Computed values

IrO2 (P42/mnm), interstitial helium diffusion; RPBE on rescaled r²SCAN geometries (remark: not checked against measurements); migration barrier for diffusion along [001] (without zero-point energy) 0.05 eV; migration barrier for diffusion along [001] (with zero-point energy from r2SCAN) 0.04 eV